Computed values

According to r²SCAN, tetragonal Co₂AuAl₃ in P4/mmm, #123 has a real part of the dielectric constant at a wavelength of 633 nm of 2.3 and an ε2 at 633 nm of 12. At the r²SCAN level, Hf2IrCu in P4/mmm shows a real part of the dielectric constant at a wavelength of 633 nm of -1.4 and an ε2 at 633 nm of 19. At the r²SCAN level, monoclinic Ag₂TeS₃ in C2/c, #15 shows a real part of the dielectric constant at a wavelength of 633 nm of 15 and an ε2 at 633 nm of 24. According to r²SCAN, orthorhombic CaPt₂Ga₅ in Immm, #71 has a real part of the dielectric constant at a wavelength of 633 nm of -7.0 and an ε2 at 633 nm of 26. At the r2SCAN+rVV10 level, tetragonal AgPb₂Cl₆ in P4₂/mnm, #136 shows a real part of the dielectric constant at a wavelength of 633 nm of 3.2 and an ε2 at 633 nm of 0.87. At the r²SCAN level, tetragonal Ni₂Pd₃Cu in P4/mmm, #123 shows a real part of the dielectric constant at a wavelength of 633 nm of -14 and an ε2 at 633 nm of 19. According to r²SCAN, NiPdCuSb in F-43m has a real part of the dielectric constant at a wavelength of 633 nm of 2.3 and an ε2 at 633 nm of 8.2. According to r²SCAN, La3ScIn4 in P4/mmm has a real part of the dielectric constant at a wavelength of 633 nm of -2.3 and an ε2 at 633 nm of 22.